Relaxed structures from a DFT study of these cases:
- an O vacancy with added F near the interface of HfO2/SiO2 on Si(001) (model 2)
- an O vacancy near the interface of HfO2/SiO2 on Si(001) (model 2)

They can include metastable forms and reference structures, such as a clean host or a free molecule. Learned potentials proposed many of the starting structures, and made any amorphous part.

A periodic cell (FH4Hf33O129Si122, net moment 1 μB), relaxed in HSE06:
289
Lattice="10.8885 0 0 0 10.8885 0 -0.2638 -0.329 39.0348" pbc="T T T"
O 7.963 7.983 0.226
O 2.743 8.075 0.297
O 2.681 2.582 0.385
Si 1.656 6.902 0.63
Si 9.029 9.175 0.585
Si 7.369 1.63 0.672
Si 6.845 6.883 0.699
Si 1.589 1.43 0.755
Si 8.98 3.439 0.762
Si 3.76 3.717 0.828
Si 3.85 9.193 0.77
Si 10.781 8.027 1.767
Si 5.476 2.525 1.882
Si 8.032 5.242 1.935
Si 10.784 2.532 1.984
Si 2.628 5.316 2.094
Si 5.376 8.034 2.105
Si 2.678 10.733 2.064
Si 8.103 10.758 2.068
Si 9.469 6.64 3.225
Si 4.103 1.207 3.335
Si 6.704 3.919 3.348
Si 1.226 9.343 3.287
Si 9.531 1.148 3.412
Si 1.218 3.943 3.366
Si 4.032 6.631 3.428
Si 6.707 9.435 3.423
Si 2.675 2.578 4.654
Si 8.109 2.555 4.679
Si 10.77 5.314 4.699
Si 2.612 8.012 4.681
Si 8.122 8.005 4.65
Si 5.374 5.253 4.752
Si 10.852 10.679 4.752
Si 5.357 10.756 4.784
Si 1.339 1.196 6.038
Si 6.757 6.647 6.039
Si 6.752 1.226 6.082
Si 3.998 3.913 6.09
Si 9.438 3.929 6.058
Si 1.273 6.65 6.052
Si 9.456 9.34 6.078
Si 3.969 9.363 6.07
Si -0.048 2.559 7.377
Si 5.392 2.573 7.44
Si 2.635 5.297 7.417
Si 8.09 5.29 7.418
Si 5.362 7.991 7.39
Si 10.82 7.992 7.433
Si 2.646 10.731 7.439
Si 8.092 10.725 7.418
Si 9.471 1.21 8.749
Si 4.032 1.193 8.768
Si 1.288 3.922 8.763
Si 6.746 3.947 8.803
Si 9.452 6.636 8.778
Si 4.003 6.65 8.784
Si 6.724 9.344 8.755
Si 1.282 9.361 8.791
Si 2.679 2.572 10.09
Si 8.161 2.601 10.129
Si 5.362 5.294 10.144
Si 10.801 5.268 10.117
Si 8.084 7.992 10.12
Si 5.376 10.704 10.105
Si 10.767 10.698 10.113
Si 2.655 8.021 10.158
Si 1.281 1.192 11.366
Si 6.784 1.185 11.385
Si 4.031 3.903 11.493
Si 1.243 6.636 11.463
Si 6.729 6.655 11.503
Si 9.404 9.348 11.513
Si 4.031 9.387 11.519
Si 9.496 3.958 11.57
Si 2.597 -0.107 12.753
Si 0.043 2.543 12.797
Si 5.454 2.491 12.751
Si 2.629 5.28 12.773
Si 10.751 7.965 12.844
Si 8.039 10.747 12.833
Si 8.07 5.301 12.905
Si 5.426 8.047 12.868
Si 3.987 1.244 14.084
Si 9.536 1.175 14.093
Si 4.011 6.635 14.092
Si 1.271 9.37 14.086
Si 1.459 3.811 14.209
Si 6.728 3.844 14.215
Si 9.316 6.734 14.328
Si 6.665 9.494 14.316
Si 10.651 5.032 15.217
Si 4.971 4.914 15.316
Si 3.443 3.115 15.4
Si 2.805 8.171 15.355
Si 10.668 10.534 15.44
Si 8.3 2.573 15.467
Si 4.867 10.524 15.526
Si 8.286 8.494 15.678
F 9.445 3.844 15.927
O 3.864 9.286 15.923
O 9.538 9.486 16.027
H 0.421 0.295 16.616
O 2.043 7.448 16.605
O 0.374 5.347 16.671
H 5.323 5.272 16.72
O 8.087 1.941 16.941
O 5.069 0.395 16.97
O 3.808 2.711 16.98
O 7.57 8.319 17.161
Si 1.154 6.465 17.499
Si 4.653 1.674 17.884
O -0.007 7.33 18.205
Si 7.614 1.456 18.433
O 2.103 5.612 18.504
O 7.587 10.709 18.472
O 6.095 2.059 18.572
Si 7.566 9.095 18.589
O 3.884 7.398 19.04
O 3.6 1.479 19.128
O 8.864 8.586 19.428
O 4.098 9.934 19.361
O 8.652 2.021 19.539
O 6.293 8.553 19.465
Si 10.322 7.887 19.599
Si 3.05 6.162 19.681
Si 4.718 8.529 19.835
Si 3.617 0.311 20.212
O 4.153 5.148 20.243
O 0.551 8.768 20.289
O 10.46 3.792 20.565
O 9.942 6.589 20.558
Si 9.644 2.389 20.808
O 6.759 5.785 20.766
O 2.21 -0.118 20.939
O 2 6.554 20.881
O 10.725 1.144 21
Si 5.393 5.1 21.282
O 4.584 0.646 21.445
O 4.213 8.356 21.384
O 5.552 3.552 21.673
Hf 8.241 6.695 21.689
Hf 1.947 8.494 21.704
Hf 0.233 5.235 21.822
O 6.984 10.463 21.759
Si 1.008 0.536 21.922
O 8.767 2.436 22.176
O 9.08 8.644 22.273
Si 5.659 0.191 22.518
O 6.796 7.932 22.625
Si 7.664 9.331 22.706
O 0.675 10.006 22.689
O 9.183 5.432 22.791
O 5.058 5.74 22.793
O 1.652 1.573 22.933
O 0.565 7.344 22.965
O -0.013 3.709 23.065
O 2.021 5.016 23.123
O 6.026 1.463 23.467
O 2.904 8.168 23.505
Hf 5.394 3.529 23.61
Hf 4.906 7.718 23.627
O 5.327 9.941 23.648
Hf 9.108 3.323 23.919
Hf 10.388 8.841 24.033
Hf 1.606 3.186 24.125
O 8.023 9.985 24.14
O 3.671 2.82 24.321
O 7.189 3.972 24.266
Hf 1.956 6.552 24.466
O 8.96 7.706 24.966
Hf 6.669 0.402 25.243
O -0.137 2.41 25.209
O 3.81 6.558 25.183
O 8.262 1.853 25.262
O 6.137 7.517 25.275
O 0.644 5.22 25.356
O 0.042 10.237 25.429
O 0.658 7.818 25.604
O 5.217 4.386 25.855
O 9.087 4.481 25.902
O 5.82 1.977 26.138
O 2.037 3.335 26.144
Hf 9.972 6.334 26.126
Hf 9.802 0.832 26.297
Hf 3.92 2.764 26.423
Hf 7.167 3.609 26.394
Hf 7.521 8.567 26.405
O 5.696 10.051 26.444
O 8.204 10.5 26.564
Hf 5.172 6.306 26.765
Hf 0.218 3.703 27.026
O 3.089 8.812 27.226
Hf 1.19 9.419 27.169
O 3.348 0.997 27.276
O 6.84 5.236 27.529
O 8.981 7.571 27.467
O 9.734 2.321 27.686
O 6.3 7.782 27.818
O 0.07 0.061 27.887
O 10.688 5.534 27.865
Hf 4.482 10.144 28.137
O 7.232 2.805 28.302
O 3.871 3.526 28.327
O 3.834 6.224 28.259
O 1.111 2.726 28.538
O 0.747 7.993 28.473
O 6.459 10.138 29.074
Hf 2.903 1.918 29.187
O 2.316 10.028 29.213
Hf 9.92 7.119 29.298
Hf 2.72 7.739 29.286
O 4.607 0.852 29.444
Hf 10.518 1.38 29.457
Hf 7.166 4.499 29.522
Hf 6.607 1.282 29.581
O 4.47 8.623 29.63
O 8.617 0.775 29.664
O 8.869 5.449 29.761
Hf 6.421 8.152 29.851
Hf 4.136 4.808 30.019
O 5.94 6.048 29.986
O 8.555 8.439 30.068
O 5.651 3.214 30.265
O 1.516 1.258 30.499
O 2.722 6.064 30.536
O 2.898 3.297 30.816
O 10.505 10.498 30.819
O 10.499 2.847 31.046
O -0.164 6.434 31.006
O 1.804 8.236 31.106
Hf 1.636 10.204 31.205
Hf 8.526 10.326 31.269
O 7.848 3.8 31.363
O 7.003 1.113 31.518
Hf 9.698 4.713 31.58
O 6.79 9.175 31.676
Hf 1.385 2.735 32.032
O 4.96 4.775 32.14
O 3.378 10.389 32.086
Hf 6.137 2.89 32.321
Hf 1.544 6.535 32.268
O 0.796 4.587 32.49
O 5.347 7.457 32.652
O 1.148 0.765 32.929
O 4.666 1.647 32.861
Si 6.184 8.759 33.137
Si 4.739 6.026 33.182
O 8.852 10.354 33.241
Si 4.198 0.172 33.287
O 9.012 5.362 33.294
O 3.17 6.229 33.377
O 0.578 7.597 33.618
O 5.338 9.994 33.743
O 6.548 3.333 34.189
O 7.398 8.449 34.171
Si 1.688 0.948 34.447
O 1.597 2.64 34.406
O 5.609 5.77 34.505
O 3.178 0.38 34.571
Si 8.548 9.545 34.612
Si 9.244 5.145 34.865
O 10.199 3.823 35.029
Si 0.032 7.646 35.118
Si 6.393 4.549 35.217
O 9.913 8.911 35.231
O 10.022 6.371 35.537
Si 0.807 3.578 35.556
O 0.781 0.413 35.657
O 7.876 4.973 35.693
O 1.63 4.915 35.798
O 7.909 10.397 35.85
O 1.322 7.547 36.133
O 5.489 4.271 36.523
Si 1.93 6.181 36.781
O 0.74 2.669 36.887
Si 0.251 1.128 37.023
O 3.547 6.186 36.967
O 9.542 1.068 37.119
Si 8.361 -0.025 37.327
Si 4.691 5.195 37.575
O 7.142 0.682 38.151
O 1.152 5.9 38.189
O 8.994 9.641 38.205
O 0.879 0.464 38.345
H 9.089 3.491 38.41
O 5.766 6.067 38.41
O 3.955 4.122 38.505
H 4.213 9.454 38.594
